[r2SCAN] CF-type calcium monoaluminate: nearest neighbours (Al–O) = 1.89 Å, nearest neighbours (Ca–O) = 2.31 Å
[r2SCAN+U+rVV10] NiMn2O8 (space group P-3, No. 147): nearest neighbours (Mn–O) = 1.56 Å, nearest neighbours (Ni–O) = 1.99 Å
[r2SCAN+rVV10] tetragonal indium(II) telluride (space group I4/mcm, No. 140): nearest neighbours (In–Te) = 2.83 Å
[r2SCAN] Nb3Au (space group Pm-3n, No. 223): nearest neighbours (Nb–Nb) = 2.61 Å, nearest neighbours (Nb–Au) = 2.92 Å
[r2SCAN+rVV10] InAsS (space group P2_1/m, No. 11): nearest neighbours (As–As) = 2.51 Å, nearest neighbours (In–S) = 2.55 Å
[r2SCAN+rVV10] Hg5SeS4 (space group P3m1): nearest neighbours (Hg–S) = 2.54 Å, nearest neighbours (Hg–Se) = 2.63 Å
[r2SCAN] Li3BN2 (space group P42/mnm): nearest neighbours (B–N) = 1.34 Å, nearest neighbours (Li–N) = 1.94 Å
[r2SCAN] MgB7 (space group Imma): nearest neighbours (B–B) = 1.74 Å, nearest neighbours (Mg–B) = 2.17 Å